Simulation summary

fifth transition state in the aqueous oxidation of the Ge-Si bond of Ge(OH)2F-SiH3 (a cluster model of SiGe) by HO2⁻, 3 further explicit waters, etchant at 1 mol/L, multistep oxidation; at this point: Si-O breaks and H transfer | B3LYP-D4/C-PCM | internuclear distance of the scissile Ge–Si bond to the leaving group 4.517 Å | unsigned wavenumber of the imaginary mode 579 cm^-1
second intermediate in the aqueous cleavage of the Ge-Si bond of Ge(OSiH3)3-SiH3 (a cluster model of SiGe under its native oxide) by OH⁻, 3 further explicit waters, etchant at 1 mol/L, associative path; at this point: with the bond broken and a new group on the center | B3LYP-D4/C-PCM | internuclear distance of the scissile Ge–Si bond to the leaving group 3.945 Å
second transition state in the aqueous oxidation of the Ge-Si bond of GeH(GeH3)(SiH3)-SiH3 (a cluster model of SiGe) by H2O2, 3 further explicit waters, etchant at 1 mol/L, multistep oxidation; at this point: Ge-O forms and O-O breaks | B3LYP-D4/C-PCM | internuclear distance of the scissile Ge–Si bond to the leaving group 5.031 Å | unsigned wavenumber of the imaginary mode 407 cm^-1 | Ge···O distance for the bond being formed 2.797 Å | entering group–reaction centre–leaving group angle 20 deg
first intermediate in the aqueous oxidation of the Ge-Si bond of Ge(SiH3)(OH)2-SiH3 (a cluster model of SiGe) by H2O2, 2 further explicit waters, etchant at 1 mol/L, multistep oxidation; at this point: with the bond whole | B3LYP-D4/C-PCM | internuclear distance of the scissile Ge–Si bond to the leaving group 2.424 Å
the first transition state in the aqueous cleavage of the Ge-Si bond of GeH2(OH)-SiH3 (a cluster model of SiGe) by OH⁻, 3 further explicit waters, etchant at 1 mol/L, associative path; at this point: Ge-O forms and H transfer | B3LYP-D4/C-PCM | internuclear distance of the scissile Ge–Si bond to the leaving group 2.387 Å | unsigned wavenumber of the imaginary mode 765 cm^-1 | Ge···O distance for the bond being formed 2.426 Å | entering group–reaction centre–leaving group angle 82 deg
third intermediate in the aqueous oxidation of the Ge-Si bond of Ge(SiH3)(OH)2-SiH3 (a cluster model of SiGe) by HO2⁻, 2 further explicit waters, etchant at 1 mol/L, multistep oxidation; at this point: with the bond broken and nothing in its place | B3LYP-D4/C-PCM | internuclear distance of the scissile Ge–Si bond to the leaving group 4.273 Å
the third transition state in the aqueous cleavage of the Ge-Si bond of Ge(SiH3)(OH)2-SiH3 (a cluster model of SiGe) by F⁻, 4 further explicit waters, etchant at 1 mol/L, associative path; at this point: 2 H transfers | B3LYP-D4/C-PCM | internuclear distance of the scissile Ge–Si bond to the leaving group 4.116 Å | unsigned wavenumber of the imaginary mode 1236 cm^-1
first activated complex in the rupture of the Ge-Si bond of the SiGe model cluster GeH₂(SiH₃)-SiH₃ by the combined action of HF and H₃O⁺ in aqueous medium, 3 further explicit waters, etchant at 1 mol/L, its parts already together, direct path with no adduct; at this point: Ge-F forms, Ge-Si breaks and H transfer | B3LYP-D4/C-PCM | internuclear distance of the scissile Ge–Si bond to the leaving group 3.275 Å | unsigned wavenumber of the imaginary mode 85 cm^-1 | Ge···F distance for the bond being formed 1.902 Å | entering group–reaction centre–leaving group angle 74 deg
the transition state in the aqueous oxidation of the Ge-Si bond of GeH2(SiH3)-SiH3 (a cluster model of SiGe) by Cl2, 3 further explicit waters, etchant at 1 mol/L, one-step oxidation; at this point: Ge-Cl forms, Si-Cl forms, Ge-Si breaks and Cl-Cl breaks | B3LYP-D4/C-PCM | internuclear distance of the scissile Ge–Si bond to the leaving group 2.541 Å | unsigned wavenumber of the imaginary mode 149 cm^-1 | Ge···Cl distance for the bond being formed 2.743 Å | entering group–reaction centre–leaving group angle 64 deg
the transition state in the aqueous oxidation of the Ge-Si bond of GeH2(SiH3)-SiH3 (a cluster model of SiGe) by H2SO5, 3 further explicit waters, etchant at 1 mol/L, its parts already together, one-step oxidation; at this point: Ge-O forms, Si-O forms, Ge-Si breaks, O-O breaks and 2 H transfers | B3LYP-D4/C-PCM | internuclear distance of the scissile Ge–Si bond to the leaving group 2.498 Å | unsigned wavenumber of the imaginary mode 576 cm^-1 | Ge···O distance for the bond being formed 2.699 Å | entering group–reaction centre–leaving group angle 46 deg
Ge(SiH₃)(OH)₂-SiH₃ cluster model of SiGe at the second transition state of NH₃-mediated Ge–Si bond hydrolysis in water, 3 further explicit waters, etchant at 1 mol/L, associative path; at this point: Ge-Si breaks | B3LYP-D4/C-PCM (remark: the vibrations don't confirm a saddle) | internuclear distance of the scissile Ge–Si bond to the leaving group 3.559 Å | unsigned wavenumber of the imaginary mode 22 cm^-1
the first transition state in the aqueous oxidation of the Ge-Si bond of Ge(SiH3)(OH)2-SiH3 (a cluster model of SiGe) by H2O2 with H3O⁺, 3 further explicit waters, etchant at 1 mol/L, its parts already together, multistep oxidation; at this point: Si-O forms and 2 H transfers | B3LYP-D4/C-PCM | internuclear distance of the scissile Ge–Si bond to the leaving group 2.441 Å | unsigned wavenumber of the imaginary mode 667 cm^-1
the first transition state in the aqueous cleavage of the Ge-Si bond of GeH(SiH3)F-SiH3 (a cluster model of SiGe) by HF2⁻, 3 further explicit waters, etchant at 1 mol/L, associative path; at this point: Ge-F forms | B3LYP-D4/C-PCM | internuclear distance of the scissile Ge–Si bond to the leaving group 2.395 Å | unsigned wavenumber of the imaginary mode 74 cm^-1 | Ge···F distance for the bond being formed 3.218 Å | entering group–reaction centre–leaving group angle 64 deg
first transition state in the aqueous oxidation of the Ge-Si bond of Ge(GeH3)(SiH3)(OH)-SiH3 (a cluster model of SiGe) by HO2⁻, 3 further explicit waters, etchant at 1 mol/L, multistep oxidation; at this point: Si-O forms | B3LYP-D4/C-PCM | internuclear distance of the scissile Ge–Si bond to the leaving group 2.403 Å | unsigned wavenumber of the imaginary mode 35 cm^-1
gaseous Ge(SiH3)2⁺, doublet, cation of: bis(silyl)germanium | ωB97X-D3(BJ) | distance from the germanium centre to a ligand silicon atom 2.416 Å | Si–Ge–Si interatomic angle 127 deg
transition state of the first step in aqueous-phase Ge-Si cleavage of the SiGe model compound Ge(SiH₃)(OH)₂-SiH₃ by F⁻, 3 further explicit waters, etchant at 1 mol/L, associative path; at this point: Ge-F forms | B3LYP-D4/C-PCM | internuclear distance of the scissile Ge–Si bond to the leaving group 2.404 Å | unsigned wavenumber of the imaginary mode 49 cm^-1 | Ge···F distance for the bond being formed 2.732 Å | entering group–reaction centre–leaving group angle 87 deg
first transition state in the aqueous oxidation of the Ge-Si bond of Ge(SiH3)(OH)2-SiH3 (a cluster model of SiGe) by ClO⁻, 3 further explicit waters, etchant at 1 mol/L, multistep oxidation; at this point: Si-O forms | B3LYP-D4/C-PCM | internuclear distance of the scissile Ge–Si bond to the leaving group 2.399 Å | unsigned wavenumber of the imaginary mode 45 cm^-1
first intermediate in the aqueous oxidation of the Ge-Si bond of GeH2(SiH3)-SiH3 (a cluster model of SiGe) by H2O2 with NH3, 3 further explicit waters, etchant at 1 mol/L, its parts already together, multistep oxidation; at this point: with the bond whole | B3LYP-D4/C-PCM | internuclear distance of the scissile Ge–Si bond to the leaving group 2.423 Å
the third transition state in the aqueous cleavage of the Ge-Si bond of Ge(SiH3)(OH)2-SiH3 (a cluster model of SiGe) by OH⁻ with N(CH3)4⁺, 3 further explicit waters, etchant at 1 mol/L, its parts already together, associative path; at this point: H transfer | B3LYP-D4/C-PCM | internuclear distance of the scissile Ge–Si bond to the leaving group 4.125 Å | unsigned wavenumber of the imaginary mode 1141 cm^-1
the second transition state in the aqueous cleavage of the Ge-Si bond of Ge(SiH3)(OH)2-SiH3 (a cluster model of SiGe) by HF2⁻ with NH4⁺, 3 further explicit waters, etchant at 1 mol/L, its parts already together, associative path; at this point: Ge-Si breaks | B3LYP-D4/C-PCM | internuclear distance of the scissile Ge–Si bond to the leaving group 3.645 Å | unsigned wavenumber of the imaginary mode 54 cm^-1
second TS in the Ge-Si bond-breaking reaction of the SiGe model cluster GeH(GeH₃)₂-SiH₃ with HF₂⁻(aq), 3 further explicit waters, etchant at 1 mol/L, direct path with no adduct; at this point: Ge-O forms and 2 H transfers | B3LYP-D4/C-PCM | internuclear distance of the scissile Ge–Si bond to the leaving group 4.652 Å | unsigned wavenumber of the imaginary mode 513 cm^-1 | Ge···O distance for the bond being formed 2.723 Å | entering group–reaction centre–leaving group angle 40 deg
the transition state in the aqueous oxidation of the Ge-Si bond of GeH2(SiH3)-SiH3 (a cluster model of SiGe) by H2O2 with HCl, 3 further explicit waters, etchant at 1 mol/L, its parts already together, one-step oxidation; at this point: Ge-O forms, Si-O forms, Ge-Si breaks, O-O breaks and H transfer | B3LYP-D4/C-PCM | internuclear distance of the scissile Ge–Si bond to the leaving group 2.518 Å | unsigned wavenumber of the imaginary mode 624 cm^-1 | Ge···O distance for the bond being formed 2.667 Å | entering group–reaction centre–leaving group angle 49 deg
third transition state in the aqueous oxidation of the Ge-Si bond of Ge(SiH3)(OH)2-SiH3 (a cluster model of SiGe) by H2O2, 6 further explicit waters, etchant at 1 mol/L, multistep oxidation; at this point: Ge-O forms, O-O breaks and 2 H transfers | B3LYP-D4/C-PCM | internuclear distance of the scissile Ge–Si bond to the leaving group 3.058 Å | unsigned wavenumber of the imaginary mode 311 cm^-1 | Ge···O distance for the bond being formed 2.611 Å | entering group–reaction centre–leaving group angle 34 deg
second transition state in the aqueous oxidation of the Ge-Si bond of Ge(SiH3)(OH)2-SiH3 (a cluster model of SiGe) by H2O2 with HCl, 3 further explicit waters, etchant at 1 mol/L, its parts already together, multistep oxidation; at this point: Ge-O forms, O-O breaks and 2 H transfers | B3LYP-D4/C-PCM | internuclear distance of the scissile Ge–Si bond to the leaving group 3.147 Å | unsigned wavenumber of the imaginary mode 442 cm^-1 | Ge···O distance for the bond being formed 2.352 Å | entering group–reaction centre–leaving group angle 32 deg
the second intermediate in the aqueous oxidation of the Ge-Si bond of Ge(SiH3)(OH)2-SiH3 (a cluster model of SiGe) by H2O2, 2 further explicit waters, etchant at 1 mol/L, multistep oxidation; at this point: with the bond whole | B3LYP-D4/C-PCM | internuclear distance of the scissile Ge–Si bond to the leaving group 2.774 Å
second intermediate in the aqueous oxidation of the Ge-Si bond of Ge(SiH3)(OH)2-SiH3 (a cluster model of SiGe) by HOCl, 3 further explicit waters, etchant at 1 mol/L, multistep oxidation; at this point: with the bond whole | B3LYP-D4/C-PCM | internuclear distance of the scissile Ge–Si bond to the leaving group 2.810 Å
the transition state in the aqueous cleavage of the Ge-Si bond of GeH2(SiH3)-SiH3 (a cluster model of SiGe) by HF with HCl, 3 further explicit waters, etchant at 1 mol/L, its parts already together, direct path with no adduct; at this point: Ge-F forms, Ge-Si breaks and 3 H transfers | B3LYP-D4/C-PCM | internuclear distance of the scissile Ge–Si bond to the leaving group 2.624 Å | unsigned wavenumber of the imaginary mode 984 cm^-1 | Ge···F distance for the bond being formed 2.730 Å | entering group–reaction centre–leaving group angle 161 deg